Computed values

r2SCAN run on Mg5Sn4Bi (#123) finished: reflectance trough wavelength = 450 nm, reflectance at the dip = 67 %
r2SCAN run on Ca2PtGe2Si (#69) finished: reflectance trough wavelength = 420 nm, reflectance at the dip = 41 %